r2SCAN run on CrB-type HfAl (space group Cmcm), (010) facet, outermost layer Al, subsurface Hf finished: workfunction = 4.67 eV
r2SCAN run on Al7 Ga4 La3 (space group C2/m), one aluminum and one gallium atom with their lattice sites swapped, charge: 0 finished: swap energy ΔE_swap for two nearby atoms = 0.06 eV